{"formula": "CaLa2Ag6", "sg": "P6/mmm, no. 191", "xc": "r²SCAN", "minimum Ag–Ag interatomic distance [Å]": 2.74, "shortest Ca–Ag distance [Å]": 3.31, "shortest La–Ag distance [Å]": 3.33}
{"formula": "MnPd4PtAs", "sg": "P4/mmm", "xc": "r²SCAN", "shortest Pd–As distance [Å]": 2.49, "shortest Mn–Pd distance [Å]": 2.79, "shortest Pd–Pt distance [Å]": 2.79}